| Crystal | Space group | Theory | Result |
|---|---|---|---|
| Zr$_{4}$Ta$_{9}$C$_{11}$ | P1 | DFT (r2SCAN) | mass per unit volume 11.70 g/cc; energy relative to competing phases 0 meV/atom; E$_{coh}$ 8.25 eV atom⁻¹; D(E$_{F}$) 0.25 per eV per atom |
| TiWTe$_{4}$ | P2$_{1}$/m | r²SCAN+rVV10 | mass per unit volume 7.53 g/cc; E$_{coh}$ 4.30 eV atom⁻¹; D(E$_{F}$) 0.303 per eV per atom |